Simulation summary

Cu4Ge2SeSTe4 (#8) was studied in HSE12s (remark: doubtful: it includes the strain energy of another functional's geometry), where its mixing enthalpy with respect to Imm2 Cu2GeSeTe2 and Imm2 Cu2GeSTe2 equals 1.997 meV atom⁻¹.